DFT results

formula, space group, case, method, remark, result
alpha-quartz silica, -, "N–C defect pair (N_{O}–C_{Si}), charge -1, atom: N with 1 C at 1.32 Å and 1 Si at 1.63 Å, part of the defect", PBEsol ΔSCF on r²SCAN geometries, such values missed their lab check, N 1s binding energy minus that of nitrogen substituting for oxygen in charge state -1 0.81 eV
2H-tungsten diselenide, -, "H–N defect pair (H_{i}–N_{Se}), 2H polytype, at the measured lattice, charge 0, atom: N with 1 H at 1.02 Å and 3 W at 2.10 Å, part of the defect", HSE06 ΔSCF on r²SCAN geometries, such values missed their lab check, N 1s binding energy minus that of nitrogen substituting for selenium in charge state -1 1.89 eV
"ZrO2(-111) (monoclinic, clean surface)", -, "N atom (in C2H6N; bonded to 2 C, and to 2 Zr of the surface) of the adsorbed product of the step SiMe3(NMe2) → SiMe3* + NMe2*, areal coverage of 0.75 per square nanometer", PBEsol ΔSCF on r²SCAN+rVV10 geometries, not checked against measurements; the product may have lower forms, N 1s BE shift referenced to N attached to 2 C and one Si in TMSDMA vapor -0.99 eV
"amorphous Si3N4 (NH2: 4.3 nm⁻², NH: 4.3 nm⁻²)", -, "N atom (bonded to 2 C and Mo, and to Si of the surface) of intact adsorbed Mo(NMe2)4, areal coverage of 0.86 per square nanometer", HSE06 ΔSCF on r²SCAN+rVV10 geometries, "not checked against measurements; one small patch, and a learned potential made the glass; the surface is metastable, as it has a lower form; partly dissociated, with a bond stretched by over 18%; a bond of the surface opens", core-level N 1s binding-energy shift (relative to N bonded to 2 C and Mo in gaseous Mo(NMe2)4) 0.50 eV
slab of GaN with SiO2-covered polar faces, -, N atom (bonded to 1 Si at 1.89 Å and 3 Ga at 1.92 to 2.06 Å; 3.0 Å from the defect's centre; 0.3 Å into the GaN from the interface at the N face (000-1) of GaN) at interstitial H (charge +1; 2.5 Å into the GaN from the interface at the N face (000-1) of GaN) in a stack, r²SCAN ΔSCF on HSE06 geometries, atoms' shifts narrowly missed their lab check; one small model of the interface, N 1s core-level shift (CLS) referenced to the same atom in the defect-free cell 0.72 eV
bare monoclinic HfO2(001), -, "N atom (bonded to 2 H and C, and to Hf of the surface; donating an H bond to O) of intact adsorbed aniline, coverage 0.95 per nm²", PBEsol ΔSCF on r²SCAN+rVV10 geometries, "not checked against measurements; the surface is metastable, as it has a lower form", N 1s binding energy shift relative to N bonded to 2 H and C in gas-phase aniline 0.42 eV
SiO2 on Si3N4, -, N atom (bonded to 1 H at 1.01 Å and 2 Si at 1.67 to 1.68 Å; 6.7 Å into the amorphous Si3N4 from the interface) in a stack, PBEsol ΔSCF on HSE06 geometries, atoms' shifts narrowly missed their lab check; one small model of the interface, "ΔEB(N 1s) referenced to the average line position inside the a-Si3N4 layer -0.04 eV; N 1s binding-energy shift in the initial-state approximation, referenced to the mean line inside the amorphous Si3N4 layer -0.51 eV; N 1s final-state shift vs. the mean BE inside the a-Si3N4 layer 0.47 eV"
corundum (alumina), -, "N–Cl defect pair (N_{O}–Cl_{O}), charge +2, atom: N with 1 Cl at 1.80 Å and 4 Al at 1.98 to 2.23 Å, part of the defect", HSE06 ΔSCF on r²SCAN geometries, "such values missed their lab check; less sure, as charge may have moved towards the hole", N 1s binding energy minus that of nitrogen substituting for oxygen in charge state -1 5.71 eV
wurtzite AlN, P63mc, "W on Al's site, charge +3, atom: N with 1 W at 1.88 Å and 3 Al at 2.02 Å, 1.9 Å from the defect", HSE06 ΔSCF on r²SCAN geometries, such values missed their lab check, N 1s BE shift vs. pristine crystal 3.04 eV
am-InGaZnO4 with a surface OH concentration of 6.9 per nm², -, "N atom (bonded to 2 C and Hf) of intact adsorbed Hf(NMe2)4, areal coverage of 0.86 per square nanometer", PBEsol ΔSCF on r²SCAN+rVV10 geometries, "not checked against measurements; one small patch, and a learned potential made the glass; the surface is metastable, as it has a lower form", ΔEB(N 1s) vs. N bonded to 2 C and 1 Hf in Hf(NMe2)4(g) -0.64 eV
Si3N4 on Si(001), -, N atom (bonded to 3 Si at 1.69 to 1.85 Å; 3.3 Å from the defect's centre; 2.0 Å into the amorphous Si3N4 from the interface) at interstitial H (charge -1; 1.1 Å into the amorphous Si3N4 from the interface) in a stack, PBEsol ΔSCF on HSE06 geometries, atoms' shifts narrowly missed their lab check; one small model of the interface, "N 1s core-level shift (CLS) referenced to the same atom in the defect-free cell -0.87 eV; initial-state part of the defect-induced N 1s BE shift (same atom, with vs. without the defect) -0.72 eV; final-state component of the N 1s CLS vs. the same atom in the defect-free cell -0.15 eV"
adsorbate-free W(110), -, "N atom (in C2H6N; bonded to 2 C, and to 2 W of the surface; one of 2 alike) of reacted Sn(NMe2)4 (split into C4H12N2Sn (on W) and 2 × C2H6N (on W)), areal coverage of 0.88 per square nanometer", r²SCAN ΔSCF on r²SCAN+rVV10 geometries, not checked against measurements; other products may be lower, "N 1s core-level shift (CLS) from N bonded to 2 C and one Sn in the isolated Sn(NMe2)4 molecule, aligned to the vacuum level by adding the adsorbate-free slab's work function 0.08 eV; initial-state contribution to the N 1s core-level shift relative to N bonded to 2 C and Sn in gas-phase Sn(NMe2)4, after adding the work function of the adsorbate-free surface 2.38 eV; final-state (screening) part of the N 1s shift (relative to N bonded to 2 C and Sn in gaseous Sn(NMe2)4, after adding the adsorbate-free surface's work function) -2.30 eV"
"(OH + H)/Si(100)-(2×1) (one pair per dimer, all OH on one side of the row)", -, "N atom (in C9H24HfN3; bonded to 2 C and Hf; one of 3 alike) of the adsorbed product of the step O-H* + Hf(NEtMe)4 → O-Hf(NEtMe)3* + HNEtMe, areal coverage of 0.85 per square nanometer", PBEsol ΔSCF on r²SCAN+rVV10 geometries, not checked against measurements; the product may have lower forms, ΔBE(N 1s) relative to N bonded to 2 C and 1 Hf in Hf(NEtMe)4(g) -0.35 eV
bare Ru(0001), -, "N atom (in C2H6N; bonded to 2 C, and to Ru of the surface) of reacted W(NtBu)2(NMe2)2 (split into C10H24N3W (on Ru) and C2H6N (on Ru)), coverage 0.63 per nm²", PBEsol ΔSCF on r²SCAN+rVV10 geometries, not checked against measurements; other products may be lower, "core-level N 1s binding-energy shift (relative to N bonded to 2 C and W in gaseous W(NtBu)2(NMe2)2, after adding the adsorbate-free surface's work function) -0.68 eV"
bare NiAl(110), -, "N atom (bonded to 2 C and Si) of intact adsorbed SiH(NMe2)3, coverage 1.08 per nm²", PBEsol ΔSCF on r²SCAN+rVV10 geometries, "not checked against measurements; at best metastable, as a reacted form is lower; the hole is probably overscreened in this small cell; a charge-transfer final state, so the main line may lie higher", N 1s XPS chemical shift vs. gas-phase SiH[N(CH3)2]3 (N bonded to 2 C and Si) after adding the surface's pre-adsorption work function 1.09 eV
TiN(001)–amorphous HfO2–TiN(001) junction with O added at an areal density of 5.2 nm⁻², -, N atom (bonded to 1 Si at 1.74 Å and 3 Ti at 2.03 to 2.11 Å; bonded to the added Si; in the electrode's outer plane) at Si on Ti's site (0.9 Å outside the electrode's outer plane) in a stack, PBEsol ΔSCF on r²SCAN geometries, "atoms' shifts narrowly missed their lab check; one small model of the interface; the stack has a lower, rebuilt form; includes a wider rearrangement of the stack; atoms move off their sites", "N 1s core-level shift (CLS) referenced to the same atom in the defect-free cell -0.20 eV; initial-state part of the defect-induced N 1s BE shift (same atom, with vs. without the defect) -0.53 eV; final-state component of the N 1s CLS vs. the same atom in the defect-free cell 0.33 eV"
"Ir(111), with a quarter layer of O in fcc hollows (2×2)", -, "N atom (bonded to H and 2 Si; donating an H bond to O) of intact adsorbed SiMe3(NHSiMe3), coverage 0.98 per nm²", RPBE ΔSCF on r²SCAN+rVV10 geometries, not checked against measurements, "core-level N 1s binding-energy shift (relative to N bonded to H and 2 Si in gaseous SiMe3(NHSiMe3), after adding the adsorbate-free surface's work function) -0.65 eV"
adsorbate-free Mo(110), -, "N atom (in H6NSi3; bonded to 3 Si, and to Mo of the surface) of reacted trisilylamine (split into H7NSi3 (on Mo) and 2 × H (on Mo)), areal coverage of 0.89 per square nanometer", r²SCAN ΔSCF on r²SCAN+rVV10 geometries, not checked against measurements; other products may be lower, "shift in N 1s core ionisation energy (binding energy plus adsorbate-free surface work function) relative to nitrogen attached to 3 Si in SiH3(NSi2H6) gas -1.98 eV; initial-state N 1s CLS vs N bonded to 3 Si in SiH3(NSi2H6)(g), after adding Φ of the adsorbate-free surface 1.02 eV; final-state (FS) term of the N 1s CLS (ref. N bound to 3 Si in SiH3(NSi2H6) gas, adsorbate-free surface WF added) -3.00 eV"
slab of Al0.25Ga0.75N with Si3N4-covered polar faces, -, "N atom (bonded to 1 Si at 1.84 Å, 1 Al at 1.91 Å and 2 Ga at 1.98 to 2.06 Å; 5.1 Å from the defect's centre; 0.7 Å into the Al0.25Ga0.75N from the interface at the N face (000-1) of Al0.25Ga0.75N) at an N vacancy (charge +2; spin moment 1 μB; 1.8 Å into the amorphous Si3N4 from the interface at the N face (000-1) of Al0.25Ga0.75N) in a stack", PBEsol ΔSCF on HSE06 geometries, atoms' shifts narrowly missed their lab check; one small model of the interface; the mean of any spin-split line; not converged with the cell's size, N 1s core-level shift (CLS) referenced to the same atom in the defect-free cell 2.24 eV
clean CoSi2(111) surface with Si–Co–Si trilayer termination, -, "N atom (bonded to 3 Si, and to Si of the surface) of intact adsorbed trisilylamine, areal coverage of 0.91 per square nanometer", PBEsol ΔSCF on r²SCAN+rVV10 geometries, "not checked against measurements; at best metastable, as a reacted form is lower", shift in N 1s core ionisation energy (binding energy plus adsorbate-free surface work function) relative to nitrogen attached to 3 Si in SiH3(NSi2H6) gas -0.07 eV
bare RuAl(110) surface, -, "N atom (bonded to 2 C and Zr, and to Al of the surface) of intact adsorbed ZrCp(NMe2)3, areal coverage of 1.00 per square nanometer", r²SCAN ΔSCF on r²SCAN+rVV10 geometries, not checked against measurements, "ΔBE(N 1s) vs. N bonded to 2 C and Zr in CpZr(NMe2)3(g), after adding the work function Φ of the adsorbate-free surface 0.24 eV; initial-state part of the N 1s shift (relative to N bonded to 2 C and Zr in gaseous ZrCp(NMe2)3, after adding the adsorbate-free surface's work function) 2.30 eV; final-state (screening) part of the N 1s shift (relative to N bonded to 2 C and Zr in gaseous ZrCp(NMe2)3, after adding the adsorbate-free surface's work function) -2.06 eV"
h-BN on monolayer MoS2, -, N atom (bonded to 3 B at 1.44 Å; 1.8 Å into the h-BN from the interface) in a stack, HSE06 ΔSCF on HSE06+D3(BJ) geometries, atoms' shifts narrowly missed their lab check; one small model of the interface, core-level N 1s binding-energy shift (relative to the mean line inside the h-BN) -0.08 eV
bare C54-TiSi2(001), -, "N atom (bonded to O and N, and to Si and Ti of the surface) of intact adsorbed N2O, coverage 0.64 per nm²", RPBE ΔSCF on r²SCAN+rVV10 geometries, "not checked against measurements; the thin slab distorts; the surface is metastable, as it has a lower form; at best metastable, as a reacted form is lower", "core-level N 1s binding-energy shift (relative to N bonded to N and O in gaseous N2O, after adding the adsorbate-free surface's work function) -8.57 eV"
Si4O5N2/Si(001) interface, -, N atom (bonded to 1 H at 1.03 Å and 3 Si at 1.78 to 1.84 Å; bonded to the added H; 4.0 Å into the amorphous Si4O5N2 from the interface) at interstitial H (charge +1; 4.9 Å into the amorphous Si4O5N2 from the interface) in a stack, PBEsol ΔSCF on HSE06 geometries, atoms' shifts narrowly missed their lab check; one small model of the interface, "core-level shift (CLS) of N 1s from its mean binding energy inside the pristine (defect-free) amorphous Si4O5N2 3.09 eV; ΔE_init(N 1s) relative to the mean binding energy inside defect-free a-Si4O5N2 2.78 eV; N 1s CLS, screening part (ref. mean line inside defect-free a-Si4O5N2) 0.31 eV"
bare Co(0001), -, "N atom (in C6H15NSi; bonded to 2 C and Si) of reacted SiH3(NiPr2) (split into C6H15NSi (on Co) and 2 × H (on Co)), coverage 1.19 per nm²", RPBE ΔSCF on r²SCAN+rVV10 geometries, not checked against measurements; other products may be lower; the hole is probably overscreened in this small cell, ΔBE(N 1s) vs. N bonded to 2 C and Si in SiH3(NiPr2)(g) (adsorbate-free surface work function added) -0.50 eV
Si3N4 on the polar faces of GaN, -, N atom (bonded to 2 Si at 1.60 to 1.62 Å with an angle of 144°; 2.8 Å from the defect's centre; 3.5 Å into the amorphous Si3N4 from the interface at the Ga face (0001) of GaN) at an N vacancy (charge -1; 5.1 Å into the amorphous Si3N4 from the interface at the Ga face (0001) of GaN) in a stack, HSE06 ΔSCF, atoms' shifts narrowly missed their lab check; one small model of the interface; includes a wider rearrangement of the stack, N 1s core-level shift (CLS) referenced to the same atom in the defect-free cell -2.67 eV
wurtzite GaN, P63mc, "Ge on Ga's site next to interstitial N, charge 0, atom: N with 1 Ge at 1.90 Å and 3 Ga at 1.98 to 1.99 Å, 1.9 Å from the defect", PBEsol ΔSCF on r²SCAN geometries, such values missed their lab check, N 1s BE shift vs. pristine crystal 0.44 eV
adsorbate-free Rh(111), -, "N atom (in C4H12N2Si; bonded to 2 C and Si, and to Rh of the surface) of reacted SiH2(NMe2)2 (split into C4H12N2Si (on Rh) and 2 × H (on Rh)), areal coverage of 1.01 per square nanometer", PBEsol ΔSCF on r²SCAN+rVV10 geometries, not checked against measurements; other products may be lower, "core-level N 1s binding-energy shift (relative to N bonded to 2 C and Si in gaseous SiH2(NMe2)2, after adding the adsorbate-free surface's work function) 0.16 eV"